DFT results

| Compound | Symmetry | Case | Functional | Remark | Result |
|---|---|---|---|---|---|
| uncovered (110) face of molybdenum | - | band of the torsion of CH3 bonded to C (3 modes per cell) at the reacting site after the step SiH3(NiPr2) → SiH3* + NiPr2*, simulation cell of 1.1 nm² | DFT-PBEsol | such values missed their lab check in r2SCAN+rVV10; the product may have lower forms | harmonic wavenumber (intensity-weighted mean) 309 cm-1 |
| the gas-phase reaction Hf(CH3O)(MeCp)2(CH3) + Si(O)(OSiH3)2 → Hf(OSi(OSiH3)2(cyclo[C(CH3)CHCHCHCH]))(CH3O)(MeCp)(CH3) | - | second reactant: a molecular model of a silanone, which is an Si=O; surface modeled: silica | transition-state theory with Eckart tunneling on ωB97M-V//ωB97X-D3(BJ) | not checked against measurements | log10 of the rate constant in cm³ molecule⁻¹ s⁻¹ (100 °C, high-pressure limit) -17.7; log10 of the rate constant in cm³ molecule⁻¹ s⁻¹ (200 °C, high-pressure limit) -17.4; log10 of the rate constant in cm³ molecule⁻¹ s⁻¹ (300 °C, high-pressure limit) -17.1; log10 of the rate constant in cm³ molecule⁻¹ s⁻¹ (400 °C, high-pressure limit) -16.9 |
| clean InP(001)-2×4 with heterodimers | - | reaction SbH3(g) → SbH2* + H* (dissociative adsorption; SbH2 goes to the In atom and H to the P atom) at the two atoms of one dimer (bare In and bare P), simulation cell of area 2.77 nm² | r2SCAN+rVV10 | - | change in the cell's outward dipole (at the transition state, from the surface before the step) -0.24 e Å; change in the cell's outward dipole (with the products adsorbed, from the surface before the step) -0.20 e Å |
| amorphous Ga-Zn-O with Ga:Zn = 5:1 | - | O atom (bonded to 4 Ga; to 3 Ga without the defect; 3.12 Å from the defect) at an O vacancy (charge +2; the missing O was bonded to 3 Ga; nearest metals Ga at 1.8 Å, Ga at 2.4 Å, Ga at 2.6 Å, Ga at 2.9 Å and Ga at 3.3 Å) | HSE06 on r2SCAN geometries | such values missed their lab check; a learned potential made the glass; includes a lasting rearrangement of the glass; the sign means little, as η is near 1 | quadrupole coupling C_Q of ¹⁷O 1.35 MHz |
| sphalerite (zinc sulfide) | - | interstitial C (C_i) | DD-RSH-CAM | a lower state may be missing; this method missed its lab check on levels | emission width at 300 K (electron capture at charge +1) 0.52 eV |
| diamond(100)-(2×1), with one H on each dimer atom, after replacing 4.0 H per nm² by F | - | cell area 1.01 nm² | HSE06//r2SCAN+rVV10 | r2SCAN+rVV10 missed its lab check on level shifts | highest occupied level of the slab's upper half (relative to vacuum) -6.13 eV; lowest unoccupied level of the slab's upper half (relative to vacuum) -0.55 eV |
| the sublimation In2(C4H7O3)2(Me)4(s) → In2(C4H7O3)2(Me)4(g) (C4H7O3 has SMILES COC(=O)C(C)[O-]) | - | molecular crystal, space group P21 | rev-vdW-DF2 | this method missed its lab check on differences between like compounds; this functional's sublimation energies depend on the pseudopotentials | static sublimation energy (no vibrations) 137.9 kJ/mol; sublimation enthalpy at 298 K 130.9 kJ/mol; energy to separate the crystal into unrelaxed molecules 143.7 kJ/mol; energy change of a free molecule on relaxing from its shape in the crystal -5.8 kJ/mol |
| reaction Cu(acac)2(g) + 4 AlCl3(g) → Cu(s) + 4 AlCl(g) + 3 C2H2(g) + 4 CO(g) + 8 HCl(g) | - | acac: acetylacetonate | r2SCAN+rVV10//rev-vdW-DF2 | this method missed its lab check, putting depositions too far uphill | electronic reaction energy 29.50 eV; reaction free energy with each gas at 1 bar (200 °C) 18.10 eV; reaction free energy with each gas at 1 bar (300 °C) 16.03 eV; reaction free energy with each gas at 1 bar (400 °C) 13.97 eV |
| reaction Co(iPr-amd)2* → Co(CH3CH(CH2)NC(CH3)NCH(CH3)CH3)(iPr-amd)* + H* on Co/Si-terminated CoSi(100) precovered with 14.1 Si per nm² | - | 1.56 nm² cell, iPr-amd: N,N'-diisopropylacetamidinate | r2SCAN+rVV10//rev-vdW-DF2 | the same calculation in rev-vdW-DF2 missed its lab check on clean surfaces' barriers; the surface itself rearranges; the clean surface was searched harder than the layer; DFT didn't follow the whole path; the slab's lower magnetic state isn't used; may be bound too weakly, as this method favours another spin; it binds differently on the clean surface | energy of the transition state less that on the clean surface, both relative to the gas 4.10 eV |
| amorphous Si3N4 with NH2 and NH (rearranged configuration) | - | one impact of a neutral 5 eV Cl atom, normal incidence, impact parameters 1.12 Å to N (4.2 Å deep) and 0.41 Å to Si (5.2 Å deep), slab at 0 K, depth measured from the topmost host atom, positive inward | r2SCAN molecular dynamics | one trajectory, not a mean; a learned potential made the glass | depth of the projectile (at 1.3 fs) -1.06 Å; depth of the projectile (at 13.3 fs) -0.40 Å; depth of the projectile (at 25.3 fs) 0.26 Å; depth of the projectile (at 37.3 fs) 0.92 Å; depth of the projectile (at 49.3 fs) 1.57 Å; depth of the projectile (at 61.3 fs) 2.20 Å |
| inward diffusion of P at the stepped Ir(211) surface | - | 1.4 P atoms/nm², from its most stable site on the surface to that up to 2.15 Å deep | RPBE on rescaled rev-vdW-DF2 geometries | not checked against measurements; the saddle leads to a state with a displaced host atom | overall barrier (without zero-point energy) 2.62 eV |
| amorphous In-Zn-O with In:Zn = 1:5 | - | O atom (bonded to 1 In and 3 Zn at 1.93 to 2.26 Å), defect-free, melt-quenched sample 4 | r2SCAN with semicore states | such values missed their lab check; a learned potential made the glass | quadrupole coupling C_Q of ¹⁷O -1.23 MHz |
| pre-reaction complex of the gas-phase protolysis Ga(CH3O)(CH3)2 + CH3OH → Ga(CH3O)2(CH3) + CH4 | - | singlet state | ωB97X-D3(BJ) | - | H-C distance (bond that the reaction forms) 3.49 Å; H-C Mayer bond order (bond that the reaction forms) 0.00 |
| gallium nitride (GaN) | - | Ge-vacancy pair (Ge_Ga–V_N), total magnetic moment 0 μB for q = +2 and 1 μB for q = +1, metastable configuration at q = +1 | DD-r2SCAN | the pair isn't bound at some charges; from an extrapolated curve; such barriers missed their lab check, and real ones can be far lower | classical capture barrier from the configuration-coordinate curves (electron capture at charge +2) 0.06 eV |
| HfZrO4 | Cmmm | interstitial Mn | r2SCAN with HSE06 band edges | a lower state may be missing; less sure for a partly filled d or f shell; the host's gap may be too narrow | transition level above valence band (+3/+2) 2.84 eV; transition level below conduction band (+3/+2) 2.46 eV; transition level above valence band (+2/+1) 3.79 eV; transition level below conduction band (+2/+1) 1.50 eV; transition level above valence band (+1/-3) 4.68 eV; transition level below conduction band (+1/-3) 0.62 eV |
| reaction RuCp2(g) + 15/4 Al(CH3)3(g) → RuAl(s) + 11/4 AlCp(g) + 15/2 CH4(g) | - | - | rev-vdW-DF2 | this method missed its lab check, putting depositions too far uphill | electronic reaction energy -2.25 eV; reaction free energy with each gas at 1 bar (200 °C) -4.55 eV; reaction free energy with each gas at 1 bar (300 °C) -5.02 eV; reaction free energy with each gas at 1 bar (400 °C) -5.48 eV |
| dissociation of adsorbed CHCHCH into CHCHC* and H* on Si-terminated Mo5Si3(110) | - | - | optB88-vdW//rev-vdW-DF2 | the same calculation in rev-vdW-DF2 missed its lab check; the barrier may be too low, as DFT didn't follow the whole path; the barrier may be far too high, as the path may not begin at the reactant's lowest pose | activation barrier from the adsorbed reactant 1.17 eV |
| single W adatom on the Al(111) surface alloy with 25 at.% Si in the outermost layer | - | - | r2SCAN+rVV10 | not checked against measurements; a lower route may have been missed; the adatom is metastable, as it's lower once it enters or rearranges the surface; it may sink or react before it hops; the added element's arrangement is assumed | hopping diffusion barrier in the easiest direction 1.264 eV; barrier for exchange with a surface atom 0.110 eV |
| cluster of 2 Re atoms on a single layer of 1T-PtSe2 | - | lowest in energy among the flat-lying isomers | r2SCAN+rVV10 | - | shortest Re-Re distance within the cluster 2.12 Å; shortest distance to a surface Se atom 2.43 Å; net Bader charge on the cluster 0.60 e; net Hirshfeld spin moment on the cluster 0.6 μB; adhesion energy against the free cluster frozen in this shape (positive if bound) 2.97 eV |
| Ta2C | P-3m1 | In on C's site | DFT (r2SCAN) | - | Bader charge of In -0.64 e; magnetic moment of In 0 μB; relaxation volume 19.5 Å³; shortest In-Ta distance 2.51 Å; shortest In-C distance 3.14 Å |
| 3C-SiC:Ti (F-43m, 1.56% of Si sites, [Ti] = 7.6×10²⁰ cm⁻³) | - | without spin-orbit coupling, periodic arrangement of neutral dopant atoms, undoped bulk r2SCAN cell dimensions | HSE06 on r2SCAN geometries | not checked against measurements | mean energy of the second-lowest Ti d level in the conduction band (above the valence band edge) 5.36 eV; bottom of the second-lowest Ti d level in the conduction band (above the valence band edge) 5.36 eV; top of the second-lowest Ti d level in the conduction band (above the valence band edge) 5.36 eV; filling of the second-lowest Ti d level in the conduction band 0.0 %; share on Ti of the second-lowest Ti d level in the conduction band 29 % |
| MgO | Fm-3m | Zr on Mg's site, net spin 0 μB at charge +2 and 1 μB at charge +1 | hybrid DFT (HSE06) | the carrier changes its orbital on the way; such barriers missed their lab check, and real ones can be far lower | Marcus capture barrier (electron capture at charge +2) 0.02 eV |
| polar orthorhombic (Pca21) Hf0.75Zr0.25O2 with Gd on 6.25% of the cation sites and compensating vacancies on 1.56% of the O sites | - | stress-free, one quasi-random Hf23Zr7Gd2O63 cell, uniform polarization reversal through the tetragonal structure | HSE06 on r2SCAN+rVV10 geometries | not checked against measurements; the tetragonal structure is distorted | switching barrier 56.1 meV per formula unit |
| cubic calcium fluoride (CaF2) | Fm-3m | La-vacancy pair (La_Ca–V_Ca), ground-state structure at each charge state q | HSEsol | the supercell may bias an open shell's anisotropy; not checked against measurements | slope of the formation energy with tensile biaxial strain in the (001) plane (charge 0, minimum over orientations) -159 meV/%; slope of the formation energy with tensile biaxial strain in the (001) plane (charge 0, maximum over orientations) -106 meV/%; slope of the formation energy with tensile strain under uniaxial stress along [110] (charge 0, minimum over orientations) -54 meV/%; slope of the formation energy with tensile strain under uniaxial stress along [110] (charge 0, maximum over orientations) -29 meV/% |
| AlI adsorbed on Al-terminated Al3Ta(110) precovered with 17.2 Al per nm² | - | 1.4 nm² cell | rev-vdW-DF2 | - | net Bader charge on the adsorbate -0.21 e; work function change on adsorption 0.32 eV; highest harmonic wavenumber of the adsorbate 358 cm-1 |
| α-quartz silica | P3221 | Ga-P pair (Ga_Si–P_Si), charge +1, spin 1/2, about C1 symmetry, nucleus: O with 2 Si at 1.60 to 1.64 Å, 2.51 Å from the atom with the most spin | hybrid DFT (HSE06) | HSE06, which gave the structure, may spread the hole too far | net p spin on the atom (in its PAW sphere) 0.072 electrons |
| gaseous MoCl5(SMe) | - | name: pentachloro(methanethiolato)molybdenum | PBE0-D3(BJ)//ωB97X-D3(BJ) | not checked against measurements | vertical electron affinity 3.61 eV |
| chd* → cyclo[CH2CHCHCHCHCH]* + H* on the (111) facet of Rh precovered with 6.0 Cl per square nanometre | - | 1.01 nm² cell, chd: 1,3-cyclohexadiene | RPBE//rev-vdW-DF2 | the layer rearranges into a higher form than its reference, and a lower one may exist; any barrier to entering the layer is left out | energy of the transition state relative to the gas-phase reactant 1.31 eV |
| interstitial-type O defect near the boundary of non-crystalline HfO2 on non-crystalline In3GaZn2O8 | - | 1.0 Å into amorphous HfO2 from interface 1, bonded to 2 Hf + 1 O + 1 Zn at charge +2 and to 1 Hf + 1 In + 1 Zn at charge -2 | hybrid DFT (HSE06) | one site in one model; this method missed its lab check | isotropic O-17 hyperfine coupling of the atom with the most spin (charge state +1) -52.8 MHz |
| third transition state in the aqueous cleavage of the Si-Ge bond of Si(GeH3)(OH)2-GeH3 (a cluster model of SiGe) by HF with HCl | - | 3 further explicit waters, etchant at 1 mol/L, its parts already together, associative path; at this point: Si-Ge breaks | B3LYP-D4/C-PCM | - | Si-Ge distance (bond to the leaving group) 3.268 Å; magnitude of the imaginary frequency 46 cm-1 |
| [TiO(C2H3O2)2(H2O)2] = [Ti(C2H3O2)2(OH)3]⁻ + H⁺ in aqueous solution | - | ligand, in any protonation state: acetate | ωB97M-V/C-PCM//B3LYP-D4 with no outer waters and a literature proton hydration energy | the same calculation in ωB97M-V/SMD missed its lab check | pKa at 25 °C 2.2 |
| bare amorphous Al2O3 | - | one impact of a neutral 50 eV Ar atom, normal incidence, impact parameters 0.79 Å to O (0.6 Å deep) and 0.88 Å to Al (1.2 Å deep), slab at 0 K, depth measured from the topmost host atom, positive inward | r2SCAN molecular dynamics | one trajectory, not a mean; a learned potential made the glass | kinetic energy of the projectile (at 0.8 fs) 50.02 eV; kinetic energy of the projectile (at 5 fs) 49.86 eV; kinetic energy of the projectile (at 9.2 fs) 48.35 eV; kinetic energy of the projectile (at 13.4 fs) 40.66 eV; kinetic energy of the projectile (at 19 fs) 18.69 eV; kinetic energy of the projectile (at 20 fs) 14.11 eV |